Calculated properties

Task: estimate the RPBE result for eta2-CuAl (C2/m) (remark: −1.16 eV and −1.52 eV on other faces).
Answer: RPBE ΔE_ads(*Cl) -1.30 eV

Task: estimate the RPBE result for MgPtIn (Pnma) (slab: large).
Answer: RPBE ΔE_ads(*Cl) -1.49 eV, RPBE Ead(OH) -1.05 eV and DFT-RPBE adsorption energy of atomic chlorine minus that of OH -0.446 eV

Q: What does RPBE give for the (023) surface of Hf4BN2 (Cmcm) (slab: large)?
A: The RPBE ΔE_ads(*Cl) is -2.88 eV.

Q: What does RPBE give for the (10-10) surface of ZrTi3As4 (P3m1)?
A: The RPBE ΔE_ads(*Cl) is -1.854 eV.

Q: What does RPBE give for the (110) surface of B2 TiCo (Pm-3m)?
A: The RPBE ΔE_ads(*Cl) is -1.935 eV.

Task: estimate the RPBE result for ZrTiSi2(120) (Pmn2_1).
Answer: RPBE ΔE_ads(*Cl) -1.376 eV

Q: What does RPBE give for Mg6Pt5Cu (P2/m)?
A: The RPBE ΔE_ads(*Cl) is -1.222 eV.